Formula  Case  Functional  Remark  IE of occupied level 25, numbered from the top with degenerate levels merged [eV]  IE of occupied level 26, numbered from the top with degenerate levels merged [eV]  IE of occupied level 27, numbered from the top with degenerate levels merged [eV]  IE of occupied level 28, numbered from the top with degenerate levels merged [eV]  IE of occupied level 29, numbered from the top with degenerate levels merged [eV]  IE of occupied level 30, numbered from the top with degenerate levels merged [eV]
gaseous Ir(MeCp)(CO)  name: carbonyl(methylcyclopentadienyl)iridium  G0W0@ωB97X-D3(BJ)//ωB97X-D3(BJ)  not checked against measurements; a ground state's spin is unsure  18.5  21.9  23.0  24.3  27.6  33.7